Simulation summary

Compound  Space group  Case  Functional  Result
β-BiPd  -  (100) biaxial strain, ε_∥ = +1.6%, ε_⊥ = 0  DFT-PBEsol  nearest-neighbor distance averaged over all atoms 2.866 Å; distance from bismuth to the closest atom in its first coordination shell 2.864 Å; longest Bi bond length in the first coordination shell 3.359 Å
O3-NiO2  -  (0001) biaxial strain, ε_∥ = +2.4%, ε_⊥ = 0  PBE+D3(BJ)  nearest-neighbor distance averaged over all atoms 1.900 Å; distance from oxygen to the closest atom in its first coordination shell 1.900 Å; longest O bond length in the first coordination shell 1.900 Å
PtPdSn8  C222  +2% [100] uniaxial strain, lateral dimensions fixed  DFT-PBEsol  nearest-neighbor distance averaged over all atoms 2.792 Å; distance from tin to the closest atom in its first coordination shell 2.791 Å; longest Sn bond length in the first coordination shell 2.813 Å
AgCuNiSn  Pmm2  +3% [001] uniaxial strain, lateral dimensions fixed  DFT-PBE  nearest-neighbor distance averaged over all atoms 2.700 Å; distance from copper to the closest atom in its first coordination shell 2.707 Å; longest Cu bond length in the first coordination shell 3.128 Å
MgZn2O3  P3m1  +1.5% biaxial strain in the (0001) plane, other dimensions held  DFT-PBE  nearest-neighbor distance averaged over all atoms 2.013 Å; distance from oxygen to the closest atom in its first coordination shell 2.008 Å; longest O bond length in the first coordination shell 2.031 Å
Hf2SSe2Te  -  two-dimensional crystal, cell parameters taken from Pt2SSe2Te  PBE+D3(BJ)  nearest-neighbor distance averaged over all atoms 2.669 Å; thickness d from the bottommost to the topmost atom 9.389 Å; mean Hf-site bond distance (CN = 6) 2.699 Å
ZB GaAs  -  (110) biaxial strain, ε_∥ = +2%, ε_⊥ = 0  DFT-PBEsol  nearest-neighbor distance averaged over all atoms 2.476 Å; distance from gallium to the closest atom in its first coordination shell 2.476 Å; longest Ga bond length in the first coordination shell 2.492 Å
InAlPAs  R3m  (0001) biaxial strain, ε_∥ = +2%, ε_⊥ = 0  DFT-PBEsol  nearest-neighbor distance averaged over all atoms 2.497 Å; distance from indium to the closest atom in its first coordination shell 2.571 Å; longest In bond length in the first coordination shell 2.597 Å